compound & case & method & remark & reaction energy (from the separated reactants to the adsorbed products) [eV] & reaction energy (from the separated reactants to the separated products) [eV] \\
\hline
bare (0001) face of ruthenium & reaction [C5H6O2]H* + Ru(EtCp)2 → [C5H6O2]Ru(EtCp)* + EtCpH (Ru(EtCp)2 = bis(ethylcyclopentadienyl)ruthenium) at a full inhibitor layer of acetylacetone (enol) (bound by Hacac → C5H7O2* + ½ H2; 2.5 per nm²), less one molecule per cell,, surface cell area 1.57 nm² & optB88-vdW//r2SCAN+rVV10 & not checked against measurements & -0.01 & -0.28 \\